According to HSE06 ΔSCF on r2SCAN+rVV10 geometries, a C atom (bonded to 3 H and C; one of 4 alike) of intact adsorbed Si(OEt)4 on monoclinic HfO2(-111) hydroxylated to 2.3 bridged and 2.3 terminal OH groups/nm² (adsorbed at a surface density of 0.76 × 10¹⁴ per cm²) (remark: not checked against measurements) has a core-level C 1s binding-energy shift (relative to C bonded to 3 H and C in gaseous Si(OEt)4) of -0.69 eV. At the HSE06 ΔSCF on r2SCAN+rVV10 geometries level, a C atom (in C9H23HfN3; bonded to 3 H and N; C-N 1.46 Å) of the adsorbed product of the step O-Hf(NEtMe)3* + H → O-Hf(NEtMe)2(NMeCHMe)* + H2 (earlier: Hf(NEtMe)4 binds at O-H and loses NEtMe as HNEtMe) on α-cristobalite SiO2(101) with 4.9 single silanols per nm² (coverage 0.61 per nm²) (remark: not checked against measurements; the product may have lower forms) shows a ΔBE(C 1s) relative to C bonded to 3 H and 1 N in Hf(NEtMe)4(g) of 0.45 eV.